When the (101) surface plane of RuV$_5$W$_4$ (P4/mmm) (8.9 Å film) is calculated with HSE12s+SOC (remark: doubtful: it includes the strain energy of another functional's geometry), the surface formation energy is 3.8 J m⁻².